[SCAN] alpha-cristobalite SiO2 (P41212), (001) surface, 5.3 Å film (remark: doubtful: it includes the strain energy of another functional's geometry): surface energy per unit area = 2.18 J m⁻²; vs expt.: SiO2 (amorphous): mean surface energy 0.27 J/m² (surface enthalpy)
[r²SCAN] Ta5NbC3N3(010) surface (Amm2), film thickness 13.6 Å: DOS within ~0.2 eV of EF = 0.288 states/eV per atom
[AM05] C15 ZrMo2 (Fd-3m), W substituting for Mo, 1 in 16: DOS within ~0.4 eV of EF = 0.604 states/eV per atom
[r²SCAN] NaLaNi4Si2 (P-6m2), neutral La self-interstitial (La_i), 32-site supercell, all Δμ = 0 relative to the elemental phases: formation energy E_f = -1.87 eV
[PBEsol+D3(BJ)] MgZnF4(100) surface (P-42_1m), film thickness 9.5 Å (remark: doubtful: it includes the strain energy of another functional's geometry): surface energy per unit area = 0.80 J m⁻²
[GGA-PBE] LiH(110) surface (Fm-3m), film thickness 5.6 Å: theoretical VBM–CBM gap = 3.39 eV
[GGA-PBEsol] SnSi2Ge3 (Cm): incompressibility = 68 GPa
[GGA-PBE] Sc2AlN3 (Immm), neutral vacancy on the N sublattice (VN) (site 2 of 2), 30 atoms/cell: average outward displacement of the defect's nearest neighbors = 0.071 angstrom, maximum atomic displacement in the host lattice = 0.129 angstrom